r²SCANh run on Lu3GeNb3WO16 (space group P1) finished: net spin moment = 0.00 μB/atom
r²SCAN+rVV10 run on (CO2)(TeF6)2 (space group C2/m), (130) surface finished: specific surface energy = 0.11 J m-2
the study of a defect (r²SCAN+rVV10, against HSE06's band edges) run on indium aluminum antimonide InAl6Sb7 (space group P63), H interstitial (H_i) finished: mid-gap defect formation energy in the most favourable chemical-potential limit = 1.53 eV
r²SCAN+rVV10 run on Rb2Ba5F12 (space group R-3m) finished: compression modulus = 49 GPa